Calculated properties

La2NiZn (#38)
functional: DFT-r2SCAN
lowest optical phonon at the zone centre (negative if imaginary): 50.43 cm⁻¹